At the DD-PBE0 on HSE06 geometries level, Mg on Al's site next to a vacancy of Al in wurtzite AlN (P63mc) (charge -1, spin 3/2, about Cs symmetry) shows a total aluminum spin population of 0.02 electrons, a total magnesium spin population of 0.00 electrons and a total nitrogen spin population of 2.98 electrons.
At the RPBE//r2SCAN+rVV10 level, the reaction OH* + H2S → SH* + H2O (surface group's replacement) on hydroxylated hexagonal La2O3(0001), with 10.0 OH per nm² (1.20 nm² cell) (remark: not checked against measurements) shows an E_ads of the unreacted molecule (negative = bound) of -0.03 eV.